Computed values

rSCAN predicts that a sheet of As2Te3 has an E_vac − E_VBM of 4.63 eV.